compound	symmetry	system	functional	remark	result
CHOH on the (0001) surface of ruthenium precovered with 5.9 CH3 species per nm²	-	in-plane cell area 1.02 nm²	rev-vdW-DF2	this method missed its lab check on clean surfaces; an adsorbed state may be short-lived	formation energy relative to CH4(g), H2O(g) and H2(g) 1.49 eV; shift in adsorption energy vs. the clean surface (positive if weaker) 0.34 eV
cleavage of SiHCl3* into SiHCl2* + Cl* on a Mo3Si(110) slab terminated by Si and pre-covered by 3.7 N(CH3)2 per nm²	-	in-plane cell area 1.35 nm²	rev-vdW-DF2	the barrier may be too high, as the path starts above the reactants' lowest state; the search may have missed a lower arrangement of the layer; a lower path may have been missed; DFT didn't follow the whole path	Si-Cl separation at the saddle point for the dissociating bond 2.07 Å; imaginary frequency of the transition state (magnitude, rigid slab) 71 cm-1; q_Bader(ads) at the TS -0.19 e; ZPE correction to the forward barrier -0.04 eV
transition state of the gas-phase protolysis SiH(CH3)2(N(CH3)2) + H2 → SiH2(CH3)(N(CH3)2) + CH4	-	via the spin-singlet route	ωB97X-D3(BJ)	-	forming H–C bond length 1.38 Å; Mayer's bond order for the nascent hydrogen-carbon bond 0.36
interstitial oxygen near the interface between amorphous HfO2 and the underlying amorphous Al2O3	-	3.2 Å from interface 2 inside amorphous HfO2, coordinated by 1 Al + 1 Hf + 1 O in the +2 charge state and by 1 Al + 2 Hf in the -2 state	hybrid DFT (HSE06)	one site in one model; its depth differs with its charge; this method missed its lab check	Hubbard U of the defect level, U_eff, with q = -1 as the middle charge state -1.06 eV
amorphous In-Ga-Zn oxide (In:Ga:Zn = 4:1:1)	-	O atom (bonded to 3 In at 2.08 to 2.13 Å), defect-free, quenched sample 5	DFT (r2SCAN)	such values missed their lab check; a learned potential made the glass	¹⁷O quadrupolar coupling constant C_Q 4.46 MHz; η (EFG) 0.60
As at the Σ17 (530)[001] symmetric tilt grain boundary in bcc Mo	-	one solute atom per 0.87 nm²	DFT (r2SCAN)	only its sign was checked against measurements	change in Griffith work of interfacial separation per solute atom (Rice-Wang, negative if embrittling), solute at the energetically preferred site on either fracture surface -2.44 eV; ΔW_sep per unit area with the solute on its preferred fracture surface, at the most stable site -0.45 J/m²
interstitial H near the interface of amorphous HfO2 on monolayer WS2	-	4.3 Å into the amorphous HfO2 from interface 1, bonded to 1 Hf + 1 O at charge +1, bonded to 2 Hf at charge -1	HISS	one site in one model; shallow levels aren't counted	most stable charge state from VBM to CBM of ML WS2 1 e
HCl adsorbed on clean Si(100)-p(2×2) with tilted dimers, 5.1 molecules nm⁻²	-	removal of one surface atom as SiCl3(g), surface area of 1.18 nm² per cell	HSE06//r2SCAN+rVV10	not checked against measurements; a rebuilt layer, which a real surface needn't reach; an upper bound	minimum removal energy over the sites sampled, any ligands coming from the surface 2.78 eV
a single Sn adatom on bare CoSi2(111), ending in a Si-Co-Si trilayer	-	-	RPBE	the same calculation in r2SCAN+rVV10 missed its lab check on metal adatoms	E_ads (vs. isolated atom, negative = bound) -3.865 eV
a-InZnO (In:Zn = 5:1)	-	O atom (bonded to 4 In; 2.61 Å from the defect) at interstitial H (charge +1; as a hydroxyl; nearest metals Zn at 2.4 Å, In at 2.6 Å, In at 2.7 Å, In at 3.0 Å and In at 3.1 Å)	DFT (r2SCAN)	not checked against measurements; a learned potential made the glass; without the cell's charged background, about 0.2 eV higher per unit of positive charge; with the core hole its sign may differ	initial-state O 1s binding energy relative to the average for oxygen in the defect-free film -0.16 eV; initial-state O 1s core-level binding energy shift relative to the same atom in the defect-free structure 0.04 eV
regular Si–Si linkage near the (001) Si/SiO2 interface (model #3)	-	1.6 Å into the Si from interface 1, total charge 0, reaction: Si-Si + H2S → Si-SH + H-Si	r2SCAN+rVV10	one path at one site in one model; an end point may not be fully relaxed; the products have a lower arrangement; not checked against measurements	energy change of the reaction (products minus reactants) 1.06 eV
reaction AlCpCl2* → AlCl2* + (Cp)* on Al-terminated NiAl(100)	-	-	optB88-vdW//rev-vdW-DF2	the same calculation in rev-vdW-DF2 missed its lab check	ETS − E(gas-phase reactant) -3.22 eV
tetragonal PbTiO3	P4mm, no. 99	nickel atom occupying a titanium lattice site	hybrid DFT (HSE06)	this charge state isn't settled	dNN(Ni–O) at q = -3 2.02 Å; off-centre displacement of the Ni atom at charge -3 0.03 Å
a-SiO2 (4.1 OH/nm²)	-	reaction O-H* + O-SiHMe(OEt)* → (O)2SiHMe* + EtOH (later ligand exchange; following O-H* + SiHMe(OEt)2 → O-SiHMe(OEt)* + EtOH; the grafted Si is bonded to one O of the surface), in-plane supercell area of 1.45 nm²	transition-state theory on rev-vdW-DF2//r2SCAN+rVV10	r2SCAN+rVV10 missed its lab check on barriers; one patch of a glass that a learned potential made; the reference surface relaxed to a lower form	decadic logarithm of the unimolecular rate constant in s⁻¹ for barrier crossing at 100 °C -4.7; decadic logarithm of the unimolecular rate constant in s⁻¹ for barrier crossing at 200 °C -1.2; decadic logarithm of the unimolecular rate constant in s⁻¹ for barrier crossing at 300 °C 1.0; decadic logarithm of the unimolecular rate constant in s⁻¹ for barrier crossing at 400 °C 2.6
a-InGaO (In:Ga = 3:1)	-	In atom (with a share of the trapped electrons; neighbours O at 2.11, 2.11, 2.26 and 2.42 Å; nearest metal Ga at 2.74 Å; 1.66 Å from the defect) at an O vacancy with one H 3.6 Å away (charge -1; as H on metal; the missing O was bonded to 3 In and 1 Ga; the metals nearest to the vacant site are Ga at 1.3 Å, In at 1.7 Å, In at 2.6 Å, In at 2.6 Å and In at 3.7 Å)	DFT (r2SCAN)	such values missed their lab check, which had only other elements; a learned potential made the glass; metals trap two of the electrons, and in HSE06 such forms are almost never as stable as charge +1	C_Q(¹¹⁵In) -279 MHz; η (EFG) 0.65
isolated Fe atom adsorbed at the B-type ledge of Au(111) (triangular microfacet geometry)	-	-	transition-state theory on RPBE with r2SCAN+rVV10's prefactor	the same calculation in r2SCAN+rVV10 missed its lab check on barriers	k_edge per path for hopping along the step foot (T = 25 °C) 8.8e+06 s⁻¹; k_edge per path for hopping along the step foot (T = 100 °C) 1.2e+08 s⁻¹; k_edge per path for hopping along the step foot (T = 250 °C) 2.2e+09 s⁻¹; k_edge per path for hopping along the step foot (T = 400 °C) 1.1e+10 s⁻¹
amorphous Ga-Zn oxide (Ga:Zn = 5:1)	-	Ga atom (bonded to 5 O; 3.51 Å from the defect) at an O vacancy (charge 0; the missing O was bonded to 3 Ga; nearest metals Ga at 1.5 Å, Ga at 1.6 Å, Ga at 2.3 Å, Ga at 3.4 Å and Ga at 3.4 Å)	LAK on r2SCAN geometries	such values missed their lab check; a learned potential made the glass	⁷¹Ga C_Q 13.1 MHz
clean (-111)-oriented monoclinic HfO2 surface	-	surface Hf atom (bonded to 6 O, and to N of the adsorbate; 0.9 Å below the adsorbate-free surface's top heavy atom; one of 2 alike) beside intact adsorbed Sn(NMe2)4, coverage 0.76 × 10¹⁴ cm⁻²	PBEsol ΔSCF on r2SCAN+rVV10 geometries	its lab check passed, but had no case like this; less sure for a transition metal in a compound	Hf 4f7/2 chemical shift referenced to the substrate's own Hf 4f7/2 line -0.23 eV
amorphous In-Ga-Zn-O (In:Ga:Zn = 10:1:1)	-	O atom (bonded to 2 In and 1 Zn; to 3 In and 1 Zn without the defect; 3.06 Å from the defect) at an O vacancy with one H 2.5 Å away (charge -1; as H on metal; the missing O was bonded to 3 In and 1 Ga; the metals nearest to the vacant site are Ga at 1.6 Å, In at 2.1 Å, In at 2.2 Å, In at 2.4 Å and In at 3.6 Å)	HSE06 on r2SCAN geometries	such values missed their lab check; a learned potential made the glass; the structure isn't a minimum in HSE06; metals trap two of the electrons, and in HSE06 such forms are almost never as stable as charge +1	¹⁷O quadrupolar coupling constant C_Q 1.53 MHz
free-standing ZrO2 slab (parent phase: polar orthorhombic Pca21, orientation: (001), cation layers: 6)	-	polar axis along c, 1×2 supercell (53 Å²) with 2 OH⁻ adsorbed on the positive surface and 2 H⁺ on the negative surface, 2 Sc substituting for Zr and 1 oxygen vacancy, dopants in the outermost cation layer of the negative polar surface	r2SCAN+rVV10	not checked against measurements	mean bond-vector displacement upon doping in cation plane 1, counted from the positive polarization face 0.00 Å; mean bond-vector displacement upon doping in cation plane 2, counted from the positive polarization face 0.01 Å; mean bond-vector displacement upon doping in cation plane 3, counted from the positive polarization face 0.02 Å; mean bond-vector displacement upon doping in cation plane 4, counted from the positive polarization face 0.06 Å; mean bond-vector displacement upon doping in cation plane 5, counted from the positive polarization face 0.24 Å; mean bond-vector displacement upon doping in cation plane 6, counted from the positive polarization face 0.75 Å
transition state of the gas-phase silylation Mo((CH3)3CN)2Cl2 + Si2H6 → Mo((CH3)3CN)2(SiH3)Cl + SiH3Cl	-	via the spin-singlet route	ωB97X-D3(BJ)	-	magnitude of ν_imag 86 cm-1; internuclear distance R(Mo–Si) of the additional bond between the two reactant fragments 2.77 Å; Mayer bond order of the additional Mo–Si bond between the two reactants 0.38; length of the shorter additional bond between the reactants (N-Si) 2.66 Å; N–Si Mayer bond order (shorter extra bond linking the reactants) 0.13; N–Si bond length for the longer additional bond between the two reactants 2.72 Å
w-AlN	-	phosphorus atom occupying an aluminum lattice site, total magnetization (μB): 0 for q = 0, 1 for q = -1	HISS	one charge is never the lowest (negative U); the carrier changes its orbital on the way; such barriers missed their lab check, and real ones can be far lower	Marcus barrier for electron capture in charge state 0 0.08 eV
corundum (Al2O3)	-	chromium atom occupying an aluminum lattice site, charge state -2, total spin 5/2, approximate point group C3	hybrid DFT (HSE06)	-	total spin-up minus spin-down population of the Al atoms 0.08 electrons; total spin-up minus spin-down population of the Cr atoms 4.37 electrons; total spin-up minus spin-down population of the O atoms 0.55 electrons
3C-GaP	-	silicon–silicon defect pair (Si_Ga–Si_Ga), charge +1, spin 1/2, about C2v symmetry, nucleus: Ga with 4 P at 2.35 to 2.37 Å, 7.66 Å from the atom with the most spin, mean of 2 alike	DD-PBE0 on HSE06 geometries	-	Voronoi spin population of the atom 0.016 electrons